Relaxed structures from a DFT study of these cases:
- C on O's site with added H near the interface of amorphous Al2O3 on amorphous InGaZn4O7
- C on O's site near the interface of amorphous Al2O3 on amorphous InGaZn4O7

They can include metastable forms and reference structures, such as a clean host or a free molecule. Learned potentials proposed many of the starting structures, and made any amorphous part.

A periodic cell (Al52Ga11In11O155Zn44), relaxed in r2SCAN:
273
Lattice="11 0 0 0 11 0 0 0 25.5228" pbc="T T T"
O 2.15 0.3 0.001
Al 3.594 1.334 0.035
Zn 3.545 4.369 0.036
O 5.51 3.905 0.131
O 8.523 7.698 0.155
Zn 0.521 1.298 0.265
Al 10.665 4.546 0.342
Zn 2.255 6.924 0.354
Zn 10.486 7.848 0.434
Zn 5.046 8.603 0.376
Ga 6.623 0.476 0.497
In 7.5 5.738 0.596
O 6.99 9.704 0.604
O 3.163 8.812 0.785
Zn 8.598 2.281 1.442
O 5.983 7.137 1.381
O 2.993 5.573 1.45
O 3.926 1.898 1.679
O 10.386 1.485 1.899
O 7.729 3.989 2.022
O 6.818 1.385 2.091
O 10.837 4.438 2.134
O 0.778 7.596 2.082
In 7.695 8.338 2.103
In 5.657 3.239 2.259
Zn 4.463 6.487 2.419
Zn 1.333 5.693 2.58
O 8.793 6.603 2.6
Zn 2.262 8.854 2.607
Zn 10.676 10.819 2.86
Ga 3.004 0.996 3.029
O 9.404 9.393 3.083
O 1.632 10.679 3.078
Zn 0.349 2.77 3.175
O 4.984 4.921 3.414
In 8.969 4.771 3.603
Zn 10.419 7.641 3.557
O 3.717 7.888 3.579
O 6.778 9.319 3.697
O 4.376 10.972 3.721
Zn 6.236 0.68 3.773
O 2.167 2.462 3.819
O 1.959 5.464 4.432
Zn 4.944 9.133 4.37
O 5.314 2.457 4.471
Ga 8.302 9.89 4.564
O 10.22 3.302 4.743
In 3.469 3.895 4.729
O 0.996 8.379 4.791
Zn 5.928 5.832 4.92
O 10.443 0.011 5.117
Zn 2.641 7.23 5.115
O 7.615 0.493 5.176
O 7.623 4.745 5.25
O 9.932 6.331 5.161
Zn 1.372 10.284 5.186
Zn 4.415 0.802 5.595
In 0.409 4.857 5.789
O 9.69 9.879 5.84
Zn 9.483 1.671 5.912
O 6.855 7.209 5.89
O 2.62 0.421 6.111
O 4.768 4.714 6.145
In 6.456 3.241 6.238
O 5.084 9.838 6.168
Ga 8.403 6.245 6.376
In 10.976 8.143 6.636
O 1.948 3.661 6.661
O 3.483 7.731 6.772
Zn 1.559 1.75 6.89
Zn 6.666 10.931 6.893
O 5.434 1.524 7.136
O 8.14 2.28 7.208
Zn 5.633 8.161 7.165
Zn 3.188 9.678 7.291
O 0.832 6.3 7.382
O 1.146 9.629 7.443
O 10.781 1.625 7.549
O 9.165 7.679 7.522
O 8.924 5.077 7.896
Zn 4.716 5.132 8.026
Zn 2.566 6.902 8.226
Zn 9.676 3.111 8.325
O 6.3 4.044 8.373
O 6.772 9.676 8.355
Ga 1.939 3.916 8.528
Zn 0.243 10.954 8.532
Zn 4.192 1.279 8.607
O 5.621 6.785 8.569
Zn 6.963 2.29 8.82
Zn 10.413 5.986 8.782
O 3.957 10.379 8.95
O 2.556 2.227 8.977
Zn 7.284 5.609 8.98
O 3.136 5.14 9.183
In 8.396 8.698 9.17
O 0.275 4.135 9.32
O 9.661 10.299 9.584
O 2.498 7.742 9.913
O 5.684 1.414 9.998
O 8.652 2.287 10.039
Zn 5.746 10.295 10.032
O 1.244 0.014 10.237
O 7.623 7.083 10.309
O 10.514 7.122 10.321
Zn 5.54 7.36 10.382
Ga 8.705 0.507 10.682
In 2.911 9.668 10.663
In 2.148 1.747 11.021
Ga 1.172 7.293 11.072
Zn 3.488 5.146 11.211
O 7.361 10.384 11.172
Zn 0.372 4.443 11.282
O 4.858 8.929 11.274
Zn 10.855 10.045 11.343
Ga 5.376 2.471 11.443
Ga 8.345 3.506 11.421
O 6.578 3.909 11.401
O 3.721 3.236 11.665
O 9.503 4.885 11.683
Zn 8.997 7.015 11.7
O 3.484 0.358 11.852
O 4.963 6.197 11.924
O 1.697 5.762 12.048
O 1.229 8.862 12.031
O 9.859 0.528 12.094
O 0.726 2.747 12.171
O 9.411 8.721 12.603
Zn 6.441 5.353 12.798
Zn 7.763 9.688 12.949
O 8.417 2.528 13.01
Zn 4.738 7.89 12.974
O 5.628 1.592 13.164
Ga 10.226 2.007 13.162
Al 4.1 0.532 13.46
O 8.03 6.262 13.549
Zn 0.026 8.624 13.64
Zn 9.697 5.313 13.7
O 3.005 7.531 13.854
Zn 4.275 3.295 14.001
Al 1.98 6.077 13.996
Zn 1.594 2.695 14.146
O 6.38 8.358 14.065
Ga 7.028 2.384 14.207
O 2.7 4.438 14.222
O 0.183 6.688 14.162
O 6.172 4.083 14.324
O 4.226 9.966 14.34
O 0.239 1.238 14.419
O 3.2 1.665 14.357
O 10.466 3.73 14.357
O 7.222 10.677 14.578
O 1.239 9.614 14.842
Al 7.593 7.328 14.932
Al 2.856 8.899 14.943
Al 5.808 9.766 15.226
Al 0.367 10.987 15.564
O 7.767 1.883 15.817
O 9.081 7.811 15.812
O 1.758 6.018 15.933
O 9.703 10.42 15.95
Al 8.116 0.177 15.995
Al 5.864 4.791 16.044
O 4.313 5.713 15.983
Al 0.12 6.74 16.001
O 4.586 3.266 16.14
Al 10.725 3.782 16.084
Al 2.926 4.46 16.118
O 1.459 3.263 16.233
O 6.805 6.389 16.177
O 5.329 0.169 16.532
O 10.072 5.42 16.549
O 3.178 8.393 16.591
O 6.382 8.908 16.674
O 7.361 4.169 16.976
Al 9.722 8.964 16.968
O 0.877 0.535 17.073
Al 4.82 1.794 17.081
O 0.32 8.192 17.059
O 9.825 2.876 17.23
Al 3.503 6.503 17.397
Al 1.599 2.003 17.508
Al 7.931 2.552 17.544
Al 8.534 5.367 17.52
O 7.72 10.992 17.734
Al 6.407 7.456 17.765
Al 1.905 8.639 17.827
O 3.267 1.53 17.912
O 3.029 4.738 17.9
Al 6.058 10.245 17.966
O 6.143 2.33 18.2
O 5.023 6.528 18.405
O 7.77 6.604 18.538
O 2.412 7.188 18.625
O 9.462 9.421 18.664
O 2.201 10.027 18.827
O 1.077 2.938 18.906
O 5.935 8.807 19.047
O 8.768 1.897 19.089
Al 10.183 3.068 19.088
O 9.152 4.571 19.075
Al 8.918 0.132 19.24
Al 3.304 0.343 19.234
O 5.064 0.124 19.317
Al 2.486 4.184 19.457
Al 5.713 3.088 19.715
O 6.438 4.682 20.042
O 3.911 3.098 20.072
O 1.113 5.28 20.063
Al 8.164 5.615 20.136
Al 5.174 5.921 20.06
O 0.709 8.395 20.133
Al 9.982 8.497 20.062
O 10.653 0.236 20.253
Al 2.003 6.948 20.329
Al 1.164 10.13 20.412
O 9.304 6.99 20.454
O 3.55 5.571 20.616
Al 5.009 8.637 20.553
O 7.729 10.791 20.555
O 2.424 0.414 20.778
Al 6.077 0.336 20.86
O 10.512 3.011 20.928
O 3.281 8.33 20.972
O 5.864 2.057 21.139
O 5.833 7.152 21.166
Al 0.563 4.332 21.414
O 9.506 9.175 21.646
Al 10.718 1.41 21.662
O 5.277 9.968 21.657
Al 4.195 2.619 21.826
O 2.184 3.728 22.032
O 8.369 5.522 22.007
O 1.812 6.62 22.133
Al 9.005 7.275 22.185
Al 8.376 10.459 22.23
O 0.934 10.043 22.353
O 9.213 1.102 22.52
Al 3.268 5.321 22.497
Al 2.325 0.299 22.574
Al 2.946 8.058 22.746
O 3.936 1.127 22.758
O 4.69 4.07 22.776
O 1.043 1.597 22.919
O 6.813 0.306 22.997
O 10.785 4.771 22.958
O 7.607 7.933 22.985
O 4.189 6.819 23.145
Al 5.951 7.21 23.059
Al 8.948 4.545 23.317
O 10.413 7.463 23.271
O 7.536 3.35 23.374
Al 10.591 9.287 23.374
Al 5.044 10.55 23.384
O 3.233 9.829 23.491
Al 7.885 1.635 23.557
Al 0.802 6.33 23.655
Al 1.619 3.233 23.771
Al 6.016 4.193 23.95
O 8.936 9.922 23.9
O 2.264 5.068 24.078
O 6.522 5.853 24.142
O 5.736 8.85 24.1
O 1.917 7.84 24.224
Al 7.671 8.862 24.557
O 3.017 2.717 24.728
Al 2.089 9.547 25.015
O 5.022 0.39 25.081
O 0.386 3.117 25.122
O 9.067 4.702 25.095
O 0.268 9.507 25.086
O 8.005 1.453 25.283
O 0.338 6.108 25.423
